| Formula | System | Functional | Remark | Result |
|---|---|---|---|---|
| Mg and Si co-doped wurtzite AlN (12.5% and 12.5% of cation sites, respectively) | fully relaxed, single Al<sub>36</sub>Mg<sub>6</sub>Si<sub>6</sub>N<sub>48</sub> SQS, single domain | HSE06 hybrid DFT | the same calculation in r2SCAN+rVV10 missed its lab check | piezoelectric charge constant d33 5.7 pm/V; piezoelectric charge constant d31 -2.3 pm/V; piezoelectric charge constant d15 -2.8 pm/V; film piezoelectric modulus d33,f under substrate clamping, along c 4.25 pm/V |
| polar orthorhombic (Pca21) ZrO2 with La on 3.12% of the cation sites and F on 1.56% of the anion sites | stress-free, one quasi-random Zr31LaO63F cell, single domain, axis 1 the long one and 3 along the polarization as counted from fluorite | r2SCAN meta-GGA | not checked against measurements | piezoelectric charge constant d33 -2.1 pm/V; piezoelectric charge constant d31 -4.4 pm/V; piezoelectric charge constant d32 -2.7 pm/V; piezoelectric charge constant d15 -4.1 pm/V; piezoelectric charge constant d24 8.9 pm/V; film piezoelectric modulus d33,f under substrate clamping, along c -4.21 pm/V |
| wurtzite AlN alloyed with Ga at 83.3% of the cation sites | fully relaxed, single Ga<sub>40</sub>Al<sub>8</sub>N<sub>48</sub> SQS, single domain | r2SCAN+rVV10 | this method missed its lab check | piezoelectric charge constant d33 2.9 pm/V; piezoelectric charge constant d31 -1.5 pm/V; piezoelectric charge constant d15 -3.2 pm/V; film piezoelectric modulus d33,f under substrate clamping, along c 2.15 pm/V |
| Zn and Hf co-doped wurtzite AlN (25% and 25% of cation sites, respectively) | fully relaxed, single Al<sub>24</sub>Zn<sub>12</sub>Hf<sub>12</sub>N<sub>48</sub> SQS, single domain | r2SCAN meta-GGA | the same calculation in r2SCAN+rVV10 missed its lab check | piezoelectric charge constant d33 24.6 pm/V; piezoelectric charge constant d31 -8.6 pm/V; piezoelectric charge constant d15 -3.0 pm/V; film piezoelectric modulus d33,f under substrate clamping, along c 13.98 pm/V |